Within DFT (r2SCAN), MgCr<sub>4</sub>S<sub>8</sub> (space group R3m, rhombohedral) is found to have an EFG tensor eigenvalue V<sub>zz</sub> for Mg of -0.26 ×10²¹ V/m², an asymmetry parameter η of the Mg EFG tensor of 0.00, a magnitude of C<sub>Q</sub>(Mg) of 1.24 MHz and a highest-frequency Mg NQR line of 0.371 MHz.

CaPtGe<sub>2</sub> (space group Cmcm, orthorhombic) was studied in DFT (r2SCAN), where its EFG tensor eigenvalue V<sub>zz</sub> for Ca equals 1.69 ×10²¹ V/m², its asymmetry parameter η of the Ca EFG tensor equals 0.08, its magnitude of C<sub>Q</sub>(Ca) equals 1.67 MHz and its highest-frequency Ca NQR line equals 0.358 MHz.

TiNbGa (space group P63/mmc) was studied in DFT (r2SCAN), where its EFG tensor eigenvalue V<sub>zz</sub> for Ti equals 3.14 ×10²¹ V/m², its asymmetry parameter η of the Ti EFG tensor equals 0.00, its magnitude of C<sub>Q</sub>(Ti) equals 18.8 MHz, its highest-frequency Ti NQR line equals 4.02 MHz, its EFG tensor eigenvalue V<sub>zz</sub> for Nb equals 3.21 ×10²¹ V/m² and its asymmetry parameter η of the Nb EFG tensor equals 0.00.

Within DFT (r2SCAN), ScFe2B6 (space group Immm) is found to have an EFG tensor eigenvalue V<sub>zz</sub> for Sc of 2.07 ×10²¹ V/m², an asymmetry parameter η of the Sc EFG tensor of 0.96, a magnitude of C<sub>Q</sub>(Sc) of 11.0 MHz, a highest-frequency Sc NQR line of 2.12 MHz, an EFG tensor eigenvalue V<sub>zz</sub> for Fe of -4.80 ×10²¹ V/m² and an asymmetry parameter η of the Fe EFG tensor of 0.48.

Mn<sub>2</sub>CoPd (space group P4/mmm, tetragonal) was studied in DFT (r2SCAN), where its EFG tensor eigenvalue V<sub>zz</sub> for Mn equals 0.17 ×10²¹ V/m², its asymmetry parameter η of the Mn EFG tensor equals 0.00, its magnitude of C<sub>Q</sub>(Mn) equals 1.37 MHz, its highest-frequency Mn NQR line equals 0.412 MHz, its EFG tensor eigenvalue V<sub>zz</sub> for Co equals 2.22 ×10²¹ V/m² and its asymmetry parameter η of the Co EFG tensor equals 0.00.

CsGeH3 (space group Pnma) was studied in DFT (r2SCAN), where its EFG tensor eigenvalue V<sub>zz</sub> for Cs equals -0.98 ×10²¹ V/m², its asymmetry parameter η of the Cs EFG tensor equals 0.20, its magnitude of C<sub>Q</sub>(Cs) equals 0.081 MHz, its highest-frequency Cs NQR line equals 0.017 MHz, its EFG tensor eigenvalue V<sub>zz</sub> for Ge equals -14.5 ×10²¹ V/m² and its asymmetry parameter η of the Ge EFG tensor equals 0.09.

Within r²SCAN+U, Cs<sub>2</sub>Cu<sub>3</sub>MnF<sub>12</sub> (space group R-3m, rhombohedral) is found to have an EFG tensor eigenvalue V<sub>zz</sub> for Cs of -0.28 ×10²¹ V/m², an asymmetry parameter η of the Cs EFG tensor of 0.06, a magnitude of C<sub>Q</sub>(Cs) of 0.024 MHz, a highest-frequency Cs NQR line of 0.005 MHz, an EFG tensor eigenvalue V<sub>zz</sub> for Cu of -21.9 ×10²¹ V/m² and an asymmetry parameter η of the Cu EFG tensor of 0.05.

LiZnF<sub>4</sub> (space group P2<sub>1</sub>/c, monoclinic) was studied in DFT (r2SCAN), where its EFG tensor eigenvalue V<sub>zz</sub> for Li equals 0.028 ×10²¹ V/m², its asymmetry parameter η of the Li EFG tensor equals 0.83, its magnitude of C<sub>Q</sub>(Li) equals 0.027 MHz, its highest-frequency Li NQR line equals 0.015 MHz, its EFG tensor eigenvalue V<sub>zz</sub> for Zn equals -4.91 ×10²¹ V/m² and its asymmetry parameter η of the Zn EFG tensor equals 0.24.

Within r²SCAN+rVV10, K2Pb3Cl8 (space group C2/m) is found to have an EFG tensor eigenvalue V<sub>zz</sub> for K of -0.61 ×10²¹ V/m², an asymmetry parameter η of the K EFG tensor of 0.44, a magnitude of C<sub>Q</sub>(K) of 0.892 MHz and a highest-frequency K NQR line of 0.460 MHz.

NaUO<sub>2</sub>(BO<sub>3</sub>) (space group Pbcm, orthorhombic) was studied in DFT (r2SCAN), where its EFG tensor eigenvalue V<sub>zz</sub> for Na equals 1.62 ×10²¹ V/m², its asymmetry parameter η of the Na EFG tensor equals 0.39, its magnitude of C<sub>Q</sub>(Na) equals 4.08 MHz, its highest-frequency Na NQR line equals 2.09 MHz, its EFG tensor eigenvalue V<sub>zz</sub> for U equals 94.2 ×10²¹ V/m² and its asymmetry parameter η of the U EFG tensor equals 0.08.

Within r²SCAN+rVV10, C<sub>15</sub>H<sub>19</sub>NO<sub>2</sub> (space group P-1, triclinic) is found to have an EFG tensor eigenvalue V<sub>zz</sub> for N of -7.93 ×10²¹ V/m², an asymmetry parameter η of the N EFG tensor of 0.13, a magnitude of C<sub>Q</sub>(N) of 3.92 MHz and a highest-frequency N NQR line of 3.06 MHz.

Within DFT (r2SCAN), Bi<sub>5</sub>TiNbWO<sub>15</sub> (space group C2, monoclinic) is found to have an EFG tensor eigenvalue V<sub>zz</sub> for Ti of 3.14 ×10²¹ V/m², an asymmetry parameter η of the Ti EFG tensor of 0.68, a magnitude of C<sub>Q</sub>(Ti) of 18.7 MHz, a highest-frequency Ti NQR line of 3.82 MHz, an EFG tensor eigenvalue V<sub>zz</sub> for Nb of 5.06 ×10²¹ V/m² and an asymmetry parameter η of the Nb EFG tensor of 0.33.

RbFe<sub>2</sub>AuI<sub>8</sub> (space group C2/m, monoclinic) was studied in r²SCAN+U+rVV10, where its EFG tensor eigenvalue V<sub>zz</sub> for Rb equals -2.94 ×10²¹ V/m², its asymmetry parameter η of the Rb EFG tensor equals 0.20, its magnitude of C<sub>Q</sub>(Rb) equals 9.50 MHz, its highest-frequency Rb NQR line equals 4.78 MHz, its EFG tensor eigenvalue V<sub>zz</sub> for Fe equals 6.10 ×10²¹ V/m² and its asymmetry parameter η of the Fe EFG tensor equals 0.11.

Within DFT (r2SCAN), LaAu<sub>2</sub> (space group I4<sub>1</sub>/amd, tetragonal) is found to have an EFG tensor eigenvalue V<sub>zz</sub> for La of 4.08 ×10²¹ V/m², an asymmetry parameter η of the La EFG tensor of 0.00, a magnitude of C<sub>Q</sub>(La) of 20.3 MHz and a highest-frequency La NQR line of 4.36 MHz.

Within r²SCAN+U, LuNiO<sub>3</sub> (lutetium nickelate) (space group Imma, orthorhombic) is found to have an EFG tensor eigenvalue V<sub>zz</sub> for Lu of -19.5 ×10²¹ V/m², an asymmetry parameter η of the Lu EFG tensor of 0.66, a magnitude of C<sub>Q</sub>(Lu) of 1641 MHz, a highest-frequency Lu NQR line of 336 MHz, an EFG tensor eigenvalue V<sub>zz</sub> for Ni of 1.68 ×10²¹ V/m² and an asymmetry parameter η of the Ni EFG tensor of 0.32.

Within r²SCAN+U, BaMn<sub>2</sub>(PO<sub>4</sub>)<sub>2</sub> (space group I4<sub>1</sub>/acd, tetragonal) is found to have an EFG tensor eigenvalue V<sub>zz</sub> for Ba of 2.68 ×10²¹ V/m², an asymmetry parameter η of the Ba EFG tensor of 0.00, a magnitude of C<sub>Q</sub>(Ba) of 15.3 MHz, a highest-frequency Ba NQR line of 7.64 MHz, an EFG tensor eigenvalue V<sub>zz</sub> for Mn of 2.58 ×10²¹ V/m² and an asymmetry parameter η of the Mn EFG tensor of 0.15.

SeI<sub>2</sub> (selenium diiodide) (space group Fd-3m, cubic) was studied in r²SCAN+rVV10, where its EFG tensor eigenvalue V<sub>zz</sub> for Se equals 0.00 ×10²¹ V/m², its EFG tensor eigenvalue V<sub>zz</sub> for I equals 136 ×10²¹ V/m², its asymmetry parameter η of the I EFG tensor equals 0.00, its magnitude of C<sub>Q</sub>(I) equals 2260 MHz and its highest-frequency I NQR line equals 678 MHz.

Within DFT (r2SCAN), La<sub>2</sub>Pt<sub>2</sub>Si (space group Immm, orthorhombic) is found to have an EFG tensor eigenvalue V<sub>zz</sub> for La of 10.3 ×10²¹ V/m², an asymmetry parameter η of the La EFG tensor of 0.88, a magnitude of C<sub>Q</sub>(La) of 51.5 MHz, a highest-frequency La NQR line of 10.1 MHz, an EFG tensor eigenvalue V<sub>zz</sub> for Si of -2.10 ×10²¹ V/m² and an asymmetry parameter η of the Si EFG tensor of 0.07.

Ba<sub>2</sub>Ag<sub>4</sub>Bi<sub>3</sub>Sb (space group P-4m2, tetragonal) was studied in r²SCAN+rVV10, where its EFG tensor eigenvalue V<sub>zz</sub> for Ba equals 2.21 ×10²¹ V/m², its asymmetry parameter η of the Ba EFG tensor equals 0.12, its magnitude of C<sub>Q</sub>(Ba) equals 12.6 MHz, its highest-frequency Ba NQR line equals 6.33 MHz, its EFG tensor eigenvalue V<sub>zz</sub> for Sb equals -27.8 ×10²¹ V/m² and its asymmetry parameter η of the Sb EFG tensor equals 0.00.

KTlF<sub>2</sub> (space group P2<sub>1</sub>/m, monoclinic) was studied in DFT (r2SCAN), where its EFG tensor eigenvalue V<sub>zz</sub> for K equals -1.01 ×10²¹ V/m², its asymmetry parameter η of the K EFG tensor equals 0.71, its magnitude of C<sub>Q</sub>(K) equals 1.47 MHz, its highest-frequency K NQR line equals 0.796 MHz, its EFG tensor eigenvalue V<sub>zz</sub> for Tl equals -10.5 ×10²¹ V/m² and its asymmetry parameter η of the Tl EFG tensor equals 0.47.

Within r²SCAN+rVV10, V4SbTe8 (space group F-43m) is found to have an EFG tensor eigenvalue V<sub>zz</sub> for V of 0.93 ×10²¹ V/m², an asymmetry parameter η of the V EFG tensor of 0.00, a magnitude of C<sub>Q</sub>(V) of 1.17 MHz, a highest-frequency V NQR line of 0.250 MHz and an EFG tensor eigenvalue V<sub>zz</sub> for Sb of 0.00 ×10²¹ V/m².

TlBeGaBr<sub>4</sub> (space group P2<sub>1</sub>/m, monoclinic) was studied in r²SCAN+rVV10, where its EFG tensor eigenvalue V<sub>zz</sub> for Tl equals 2.80 ×10²¹ V/m², its asymmetry parameter η of the Tl EFG tensor equals 0.98, its EFG tensor eigenvalue V<sub>zz</sub> for Be equals 0.061 ×10²¹ V/m², its asymmetry parameter η of the Be EFG tensor equals 0.63, its magnitude of C<sub>Q</sub>(Be) equals 0.077 MHz and its highest-frequency Be NQR line equals 0.041 MHz.

Sc<sub>2</sub>AgZn<sub>6</sub> (space group P6/mmm, hexagonal) was studied in DFT (r2SCAN), where its EFG tensor eigenvalue V<sub>zz</sub> for Sc equals -1.17 ×10²¹ V/m², its asymmetry parameter η of the Sc EFG tensor equals 0.00, its magnitude of C<sub>Q</sub>(Sc) equals 6.25 MHz, its highest-frequency Sc NQR line equals 1.34 MHz, its EFG tensor eigenvalue V<sub>zz</sub> for Ag equals -1.30 ×10²¹ V/m² and its asymmetry parameter η of the Ag EFG tensor equals 0.00.

Within DFT (r2SCAN), SrFeNiP2 (space group I-4m2) is found to have an EFG tensor eigenvalue V<sub>zz</sub> for Ni of -0.29 ×10²¹ V/m², an asymmetry parameter η of the Ni EFG tensor of 0.03, a magnitude of C<sub>Q</sub>(Ni) of 1.12 MHz, a highest-frequency Ni NQR line of 0.560 MHz, an EFG tensor eigenvalue V<sub>zz</sub> for P of -1.43 ×10²¹ V/m² and an asymmetry parameter η of the P EFG tensor of 0.40.

NiCuSn<sub>2</sub> (space group P-3m1, trigonal) was studied in DFT (r2SCAN), where its EFG tensor eigenvalue V<sub>zz</sub> for Ni equals -2.80 ×10²¹ V/m², its asymmetry parameter η of the Ni EFG tensor equals 0.00, its magnitude of C<sub>Q</sub>(Ni) equals 11.0 MHz, its highest-frequency Ni NQR line equals 5.49 MHz, its EFG tensor eigenvalue V<sub>zz</sub> for Cu equals -5.48 ×10²¹ V/m² and its asymmetry parameter η of the Cu EFG tensor equals 0.00.

YCuZnSi<sub>2</sub> (space group I-4m2, tetragonal) was studied in DFT (r2SCAN), where its EFG tensor eigenvalue V<sub>zz</sub> for Y equals 2.24 ×10²¹ V/m², its asymmetry parameter η of the Y EFG tensor equals 0.00, its EFG tensor eigenvalue V<sub>zz</sub> for Cu equals -1.81 ×10²¹ V/m², its asymmetry parameter η of the Cu EFG tensor equals 0.00, its magnitude of C<sub>Q</sub>(Cu) equals 9.64 MHz and its highest-frequency Cu NQR line equals 4.82 MHz.

AgHf<sub>4</sub>Te<sub>8</sub> (space group F-43m, cubic) was studied in r²SCAN+rVV10, where its EFG tensor eigenvalue V<sub>zz</sub> for Ag equals 0.00 ×10²¹ V/m², its EFG tensor eigenvalue V<sub>zz</sub> for Hf equals 5.28 ×10²¹ V/m², its asymmetry parameter η of the Hf EFG tensor equals 0.00, its magnitude of C<sub>Q</sub>(Hf) equals 430 MHz and its highest-frequency Hf NQR line equals 92.2 MHz.

Within r²SCAN+rVV10, CsK<sub>2</sub>Tl<sub>3</sub>I<sub>6</sub> (space group C2/m, monoclinic) is found to have an EFG tensor eigenvalue V<sub>zz</sub> for Cs of -2.56 ×10²¹ V/m², an asymmetry parameter η of the Cs EFG tensor of 0.10, a magnitude of C<sub>Q</sub>(Cs) of 0.213 MHz, a highest-frequency Cs NQR line of 0.046 MHz, an EFG tensor eigenvalue V<sub>zz</sub> for K of -0.38 ×10²¹ V/m² and an asymmetry parameter η of the K EFG tensor of 0.05.

La5Pb3 (space group P63/mcm) was studied in DFT (r2SCAN), where its EFG tensor eigenvalue V<sub>zz</sub> for Pb equals 17.9 ×10²¹ V/m² and its asymmetry parameter η of the Pb EFG tensor equals 0.34.

Ho<sub>3</sub>ReO<sub>7</sub> (space group C222<sub>1</sub>, orthorhombic) was studied in DFT (r2SCAN), where its EFG tensor eigenvalue V<sub>zz</sub> for Re equals -15.1 ×10²¹ V/m², its asymmetry parameter η of the Re EFG tensor equals 0.91, its magnitude of C<sub>Q</sub>(Re) equals 707 MHz and its highest-frequency Re NQR line equals 190 MHz.

ZrPd<sub>14</sub>Ag (space group P4/mmm, tetragonal) was studied in DFT (r2SCAN), where its EFG tensor eigenvalue V<sub>zz</sub> for Zr equals -2.12 ×10²¹ V/m², its asymmetry parameter η of the Zr EFG tensor equals 0.00, its magnitude of C<sub>Q</sub>(Zr) equals 9.03 MHz, its highest-frequency Zr NQR line equals 2.71 MHz, its EFG tensor eigenvalue V<sub>zz</sub> for Ag equals 1.14 ×10²¹ V/m² and its asymmetry parameter η of the Ag EFG tensor equals 0.00.

Within r²SCAN+rVV10, RbTl<sub>2</sub>CaCl<sub>5</sub> (space group Immm, orthorhombic) is found to have an EFG tensor eigenvalue V<sub>zz</sub> for Rb of 1.67 ×10²¹ V/m², an asymmetry parameter η of the Rb EFG tensor of 0.93, a magnitude of C<sub>Q</sub>(Rb) of 5.38 MHz, a highest-frequency Rb NQR line of 3.05 MHz, an EFG tensor eigenvalue V<sub>zz</sub> for Tl of -8.43 ×10²¹ V/m² and an asymmetry parameter η of the Tl EFG tensor of 0.55.